DFT results

PBEsol predicts that a neutral Si antisite on the Cu site in TiCuGeSi (P4/nmm) (supercell size: 32 atoms) has a D(E) averaged from about 0.4 eV below to about 0.4 eV above E_F of 0.308 states/eV per atom. HSE06 gives a neutral In antisite on the Pt site in Pt3In8Ga (Pm-3m) (24-atom supercell, referenced to the pure elements) (remark: doubtful: it includes the strain energy of another functional's geometry) a formation energy of 2.43 eV.